DFT results

r2SCAN+rVV10 gives a free-standing (111) slab of polar orthorhombic (Pca21) HfO2 with 5 cation layers (bulk P along [001], NH-substituted surfaces (2 O replaced per 45 Å² on each)) (remark: not checked against measurements) a mean bond length of NH bound to 3 cations (at the polarization's positive face) of 2.28 Å, a mean Bader charge of NH bound to 3 cations (at the polarization's positive face) of -1.25 e, a mean bond length of O bound to 2 cations (at the polarization's positive face) of 2.01 Å, a mean Bader charge of O bound to 2 cations (at the polarization's positive face) of -1.29 e, a mean bond length of O bound to 3 cations (at the polarization's positive face) of 2.13 Å and a mean Bader charge of O bound to 3 cations (at the polarization's positive face) of -1.35 e.